First-principles data

Li3Ge4Br11 in P-1 was studied in r2SCAN meta-GGA, where its volumetric mass density equals 3.62 g/cm^3, its energy relative to the most stable decomposition products equals 29 meV atom⁻¹ and its cohesion energy equals 2.88 eV atom⁻¹. Within r2SCAN+rVV10, Ag2 As1 O6 V1 in P-1, triclinic is found to have a ΔHf of -1.45 eV atom⁻¹. As1 K2 P2 in Fmmm, orthorhombic was studied in r2SCAN+rVV10 with independent particles and HSE06's gap, where its IPA optical dielectric constant equals 6.97, its spread in the absorption edge across light polarizations equals 0.49 eV and its optical absorption coefficient α at 589 nm equals 27.08 per μm. Cl5 Cs2 Nb1 S1 in I4mm, tetragonal was studied in r2SCAN+rVV10, for one domain at 0 K, where its magnitude of d33 along [001] equals 0.4 pC/N. SbAsO4 in Pnma was studied in HSE06 hybrid DFT, where its total magnetic moment per atom equals 0.00 Bohr magnetons per atom. Within HSE06 hybrid DFT, C3H3O3N3 in R32 is found to have a calculated band gap of 6.48 eV. Ca2 Cs3 F3 H4 in I4/mmm, tetragonal was studied in r2SCAN+rVV10, where its total magnetic moment per atom equals 0.00 Bohr magnetons per atom. Within r2SCAN meta-GGA, La5 Te8 Tl1 in I-4, tetragonal is found to have a total magnetic moment per atom of 0.00 Bohr magnetons per atom.